Simulation summary

| Compound | Symmetry | System | Functional | Remark | Result |
|---|---|---|---|---|---|
| nickeline (NiAs) | P63/mmc | r2SCAN structure | HSE06 + Boltzmann transport with a constant relaxation time | the same calculation in r2SCAN missed its lab check on Hall coefficients for a constant mean free path; the lattice has imaginary phonons at 295 K in one or more functionals; the mean Hall coefficient's sign depends on the scattering that is assumed | ordinary Hall effect (OHE) coefficient in a weak a-axis magnetic field at 295 K (negative for electrons) 0.870 ×10⁻¹⁰ m³/C; ordinary weak-field Hall coefficient at 295 K with the field along the c axis (negative for electron-like carriers) -0.283 ×10⁻¹⁰ m³/C; ordinary Hall effect (OHE) coefficient averaged over orientations at 295 K (weak field, negative for electrons) 0.486 ×10⁻¹⁰ m³/C |
| ZrSb2 | Pnnm | r2SCAN structure, axes c < a < b | PBEsol + Boltzmann transport with a constant relaxation time | the same calculation in r2SCAN missed its lab check on Hall coefficients for a constant mean free path; the mean Hall coefficient's sign depends on the scattering that is assumed; so anisotropic that a polycrystal's value can lie far from the mean | ordinary Hall effect (OHE) coefficient in a weak a-axis magnetic field at 295 K (negative for electrons) -19.3 ×10⁻¹⁰ m³/C; weak-field ordinary Hall coefficient at 295 K with the magnetic field along the b axis -12.4 ×10⁻¹⁰ m³/C; ordinary weak-field Hall coefficient at 295 K with the field along the c axis (negative for electron-like carriers) -51.0 ×10⁻¹⁰ m³/C; ordinary Hall effect (OHE) coefficient averaged over orientations at 295 K (weak field, negative for electrons) -27.6 ×10⁻¹⁰ m³/C |
| cubic Li2AuGe | F-43m | relaxed using the r2SCAN functional | r2SCAN + Boltzmann transport with a constant mean free path | this method missed its lab check | low-field Hall coefficient R_0 at T = 295 K 2.00 ×10⁻¹⁰ m³/C |
| orthorhombic TaRuB | Pmma | r²SCAN geometry, b < c < a setting | PBEsol + Boltzmann transport with a constant relaxation time | the same calculation in r2SCAN missed its lab check on Hall coefficients for a constant mean free path; a component's sign depends on the scattering that is assumed; so anisotropic that a polycrystal's value can lie far from the mean | ordinary Hall effect (OHE) coefficient in a weak a-axis magnetic field at 295 K (negative for electrons) 0.534 ×10⁻¹⁰ m³/C; weak-field ordinary Hall coefficient at 295 K with the magnetic field along the b axis -10.8 ×10⁻¹⁰ m³/C; ordinary weak-field Hall coefficient at 295 K with the field along the c axis (negative for electron-like carriers) -1.78 ×10⁻¹⁰ m³/C; ordinary Hall effect (OHE) coefficient averaged over orientations at 295 K (weak field, negative for electrons) -4.00 ×10⁻¹⁰ m³/C |
| alpha-zirconium monosilicide | Pnma | r²SCAN geometry, b < c < a setting | r2SCAN with spin–orbit coupling + Boltzmann transport with a constant mean free path | the same calculation in r2SCAN missed its lab check; a component's sign depends on the scattering that is assumed | ordinary Hall effect (OHE) coefficient in a weak a-axis magnetic field at 295 K (negative for electrons) -7.82 ×10⁻¹⁰ m³/C; weak-field ordinary Hall coefficient at 295 K with the magnetic field along the b axis -21.5 ×10⁻¹⁰ m³/C; ordinary weak-field Hall coefficient at 295 K with the field along the c axis (negative for electron-like carriers) 0.608 ×10⁻¹⁰ m³/C; ordinary Hall effect (OHE) coefficient averaged over orientations at 295 K (weak field, negative for electrons) -9.59 ×10⁻¹⁰ m³/C |
| Heusler Ni2ZrIn | - | relaxed using the r2SCAN functional | LAK + Boltzmann transport with a constant mean free path | the same calculation in r2SCAN missed its lab check; the mean Hall coefficient's sign depends on the scattering that is assumed | low-field Hall coefficient R_0 at T = 295 K -0.042 ×10⁻¹⁰ m³/C |
| L21 Ru2NbAl | - | relaxed using the r2SCAN functional | LAK + Boltzmann transport with a constant mean free path | the same calculation in r2SCAN missed its lab check; its Fermi surface is small, so slight doping could change this greatly; it has a gap, or nearly one, in some functional, so may be no metal | low-field Hall coefficient R_0 at T = 295 K -93.9 ×10⁻¹⁰ m³/C |
| tetragonal yttrium nickel borocarbide | I4/mmm | relaxed using the r2SCAN functional | HSE06 + Boltzmann transport with a constant mean free path | the same calculation in r2SCAN missed its lab check | ordinary Hall effect (OHE) coefficient in a weak a-axis magnetic field at 295 K (negative for electrons) -3.22 ×10⁻¹⁰ m³/C; ordinary weak-field Hall coefficient at 295 K with the field along the c axis (negative for electron-like carriers) -2.67 ×10⁻¹⁰ m³/C; ordinary Hall effect (OHE) coefficient averaged over orientations at 295 K (weak field, negative for electrons) -3.03 ×10⁻¹⁰ m³/C |
| cubic LiPtGa2 | Fm-3m | relaxed using the r2SCAN functional | HSE06 + Boltzmann transport with a constant mean free path | the same calculation in r2SCAN missed its lab check | low-field Hall coefficient R_0 at T = 295 K 2.44 ×10⁻¹⁰ m³/C |
| Zr5Rh2In4 | Pbam | r2SCAN structure, axes c < a < b | r2SCAN + Boltzmann transport with a constant relaxation time | this method missed its lab check on Hall coefficients for a constant mean free path; so anisotropic that a polycrystal's value can lie far from the mean | ordinary Hall effect (OHE) coefficient in a weak a-axis magnetic field at 295 K (negative for electrons) -8.37 ×10⁻¹⁰ m³/C; weak-field ordinary Hall coefficient at 295 K with the magnetic field along the b axis -4.02 ×10⁻¹⁰ m³/C; ordinary weak-field Hall coefficient at 295 K with the field along the c axis (negative for electron-like carriers) -44.0 ×10⁻¹⁰ m³/C; ordinary Hall effect (OHE) coefficient averaged over orientations at 295 K (weak field, negative for electrons) -18.8 ×10⁻¹⁰ m³/C |
| epsilon-Au3In | - | r2SCAN cell and atomic positions, with b > c > a | r2SCAN with spin–orbit coupling + Boltzmann transport with a constant mean free path | the same calculation in r2SCAN missed its lab check; the mean Hall coefficient's sign depends on the scattering that is assumed | ordinary Hall effect (OHE) coefficient in a weak a-axis magnetic field at 295 K (negative for electrons) -0.344 ×10⁻¹⁰ m³/C; weak-field ordinary Hall coefficient at 295 K with the magnetic field along the b axis 0.777 ×10⁻¹⁰ m³/C; ordinary weak-field Hall coefficient at 295 K with the field along the c axis (negative for electron-like carriers) 0.417 ×10⁻¹⁰ m³/C; ordinary Hall effect (OHE) coefficient averaged over orientations at 295 K (weak field, negative for electrons) 0.283 ×10⁻¹⁰ m³/C |
| monoclinic Ca2Pt2In | C2/c | r²SCAN geometry, b < c < a setting | PBEsol + Boltzmann transport with a constant mean free path | the same calculation in r2SCAN missed its lab check; the mean Hall coefficient's sign depends on the scattering that is assumed | ordinary Hall effect (OHE) coefficient averaged over orientations at 295 K (weak field, negative for electrons) 2.13 ×10⁻¹⁰ m³/C |